Simulation summary

PBEsol on HSE06 geometries gives O_N–Ca_Al in wurtzite AlN (charge +1, spin 1/2, about C1 symmetry, nucleus: Al with 4 N at 1.86 to 1.91 Å, 1.91 Å from the atom with the most spin) a ²⁷Al nuclear quadrupole coupling constant (NQCC) of 5.40 MHz and an atomic spin population (Voronoi partitioning) of -0.001 electrons. DD-PBE0 on HSE06 geometries gives a Cd_Al center in α-Al2O3 in R-3c (charge +1, spin 1, about C3 symmetry, nucleus: Al with 6 O at 1.82 to 1.96 Å, 1.9 Å from the atom with the most spin, mean of 3 alike) a ²⁷Al nuclear quadrupole coupling constant (NQCC) of -2.93 MHz and an atomic spin population (Voronoi partitioning) of -0.005 electrons.